LAK on r2SCAN geometries gives a Ga atom (bonded to 4 O; 3.59 Å from the defect) at interstitial H (charge -1; as H on metal; nearest metals In at 2.0 Å, In at 2.0 Å, Zn at 2.4 Å, Zn at 2.9 Å and In at 3.1 Å) in amorphous InGaZnO4 of low density (5.53 g/cm³) (remark: such values missed their lab check; a learned potential made the glass; usually not the lowest form at this charge) a quadrupole coupling C_Q of ⁷¹Ga of 12.2 MHz.
r2SCAN predicts that a Ga atom (bonded to 4 O; 3.54 Å from the defect) at interstitial H (charge -1; as a hydroxyl; nearest metals Zn at 2.5 Å, Ga at 2.5 Å, In at 2.7 Å, Ga at 2.8 Å and Ga at 2.8 Å) in amorphous In-Ga-Zn oxide (In:Ga:Zn = 2:2:1) (remark: such values missed their lab check; a learned potential made the glass; metals trap two of the electrons, and in HSE06 such forms are almost never as stable as charge +1) has a quadrupole coupling C_Q of ⁷¹Ga of 22.6 MHz and a field-gradient asymmetry η of 0.63.
HSE06 on r2SCAN geometries gives a Ga atom (bonded to 4 O; 3.99 Å from the defect) at interstitial H (charge +1; as a hydroxyl; nearest metals Ga at 2.4 Å, In at 2.6 Å, Ga at 2.9 Å, In at 3.0 Å and In at 3.2 Å) in amorphous In-Ga-O with In:Ga = 1:1 (remark: such values missed their lab check; a learned potential made the glass) a quadrupole coupling C_Q of ⁷¹Ga of -19.5 MHz.
HSE06 on r2SCAN geometries gives a Ga atom (bonded to 5 O; 3.42 Å from the defect) at an O vacancy holding two H (charge +2; as one H on metal and a hydroxyl; the missing O was bonded to 3 Ga; nearest metals Ga at 2.0 Å, Ga at 2.2 Å, Ga at 2.6 Å, Ga at 3.2 Å and Ga at 3.4 Å) in amorphous In-Ga-O with In:Ga = 1:5 (remark: such values missed their lab check; a learned potential made the glass) a quadrupole coupling C_Q of ⁷¹Ga of 11.1 MHz.
r2SCAN gives a Ga atom (neighbours O at 1.86, 1.92, 1.93 and 2.07 Å; H at 1.62 Å; nearest metal Ga at 2.95 Å; 1.62 Å from the defect) at an O vacancy holding one H (charge +1; as H on metal; the missing O was bonded to 3 Ga; nearest metals Ga at 1.7 Å, Ga at 2.0 Å, Ga at 2.0 Å, Ga at 2.9 Å and Ga at 3.1 Å) in amorphous Ga2O3 (remark: such values missed their lab check; a learned potential made the glass) a quadrupole coupling C_Q of ⁷¹Ga of -13.4 MHz and a field-gradient asymmetry η of 0.45.
r2SCAN gives a Ga atom (bonded to 5 O; 3.33 Å from the defect) at interstitial H (charge +1; as a hydroxyl; nearest metals Ga at 2.3 Å, Ga at 2.3 Å, Zn at 2.7 Å, In at 2.8 Å and Zn at 3.0 Å) in amorphous In-Ga-Zn oxide (In:Ga:Zn = 2:1:2) (remark: such values missed their lab check; a learned potential made the glass) a quadrupole coupling C_Q of ⁷¹Ga of 14.4 MHz and a field-gradient asymmetry η of 0.48.
r2SCAN gives a Ga atom (bonded to 4 O at 1.83 to 1.92 Å) in amorphous Ga-Zn-O with Ga:Zn = 5:1 (defect-free, quenched sample 1) (remark: such values missed their lab check; a learned potential made the glass) a quadrupole coupling C_Q of ⁷¹Ga of 19.1 MHz and a field-gradient asymmetry η of 0.38.
LAK on r2SCAN geometries predicts that a Ga atom (bonded to 4 O; 3.49 Å from the defect) at an O vacancy holding two H (charge +2; as one H on metal and a hydroxyl; the missing O was bonded to 2 In, 1 Ga and 1 Zn; nearest metals Zn at 2.0 Å, Ga at 2.1 Å, In at 2.5 Å, In at 2.9 Å and Ga at 3.2 Å) in amorphous phase of In-Ga-Zn-O with 1:2:1 cation stoichiometry (remark: such values missed their lab check; a learned potential made the glass) has a quadrupole coupling C_Q of ⁷¹Ga of 12.9 MHz.
HSE06 on r2SCAN geometries gives a Ga atom (neighbours O at 1.86, 1.91 and 1.97 Å; H at 1.54 Å; nearest metal In at 3.15 Å; 1.54 Å from the defect) at interstitial H (charge -1; as H on metal; nearest metals Ga at 1.5 Å, Ga at 3.0 Å, In at 3.0 Å, Ga at 3.1 Å and Ga at 3.2 Å) in amorphous In-Ga-O with In:Ga = 3:1 (remark: such values missed their lab check; a learned potential made the glass; usually not the lowest form at this charge) a quadrupole coupling C_Q of ⁷¹Ga of 30.9 MHz and a field-gradient asymmetry η of 0.83.
HSE06 on r2SCAN geometries gives a Ga atom (bonded to 5 O at 1.87 to 2.09 Å) in amorphous In-Ga-Zn oxide (In:Ga:Zn = 1:3:2) (defect-free, quenched sample 4) (remark: such values missed their lab check; a learned potential made the glass) a quadrupole coupling C_Q of ⁷¹Ga of -13.3 MHz.
LAK on r2SCAN geometries gives a Ga atom (bonded to 4 O; 3.85 Å from the defect) at interstitial H (charge -1; as H on metal; nearest metals In at 1.8 Å, In at 2.3 Å, In at 2.4 Å, Zn at 2.7 Å and In at 3.4 Å) in amorphous phase of In-Ga-Zn-O with 5:1:3 cation stoichiometry (remark: such values missed their lab check; a learned potential made the glass; usually not the lowest form at this charge; includes a lasting rearrangement of the glass) a quadrupole coupling C_Q of ⁷¹Ga of -8.1 MHz.
HSE06 on r2SCAN geometries gives a Ga atom (bonded to 4 O at 1.84 to 1.96 Å) in amorphous In-Ga-Zn oxide (In:Ga:Zn = 4:2:3) (defect-free, quenched sample 5) (remark: such values missed their lab check; a learned potential made the glass) a quadrupole coupling C_Q of ⁷¹Ga of 14.8 MHz.